Within r2SCAN meta-GGA, trigonal In2Mg9O12 [P-3m1, No. 164] is found to have an average volume per atom of 10.3 Å³/atom.
Within HSE06 hybrid DFT, monoclinic Si3N4 [P2/m, No. 10] is found to have a computed bandgap energy of 5.03 eV. Measurements on Si3N4 (amorphous) find a band gap of 5.0 eV (approximate value).
Within r2SCAN meta-GGA, G-phase Ni16V6Si7 is found to have a density of 7.20 g/cc, an E_compound − E_competing phases of -19 meV per atom, a cohesive energy of 5.16 eV per atom and a Fermi-level density of states of 0.64 per eV per atom.
Within r2SCAN meta-GGA, Pt4Sn [Cmmm] is found to have an average volume per atom of 16.1 Å³/atom.